crystal & symmetry & functional & remark & hole mass (harmonic mean over directions) [m_e] \\
\hline
CS$_{2}$ (carbon disulphide) & Cmce & r²SCAN & doubtful & 1.721 \\